Simulation summary

With r²SCAN ΔSCF, we obtain for a Ti atom (bonded to 5 N at 2.00 to 2.12 Å and 1 O at 2.18 Å; bonded to the added O; 2.1 Å into the electrode from the electrode's outer plane) at O on N's site (4.2 Å into the electrode from the electrode's outer plane) in a stack of monoclinic HfO2(010) between TiN(001) electrodes with 3.7 more O per nm² (remark: atoms' shifts narrowly missed their lab check; one small model of the interface) a Ti 2p binding energy shift with respect to the same atom without the defect of -0.02 eV.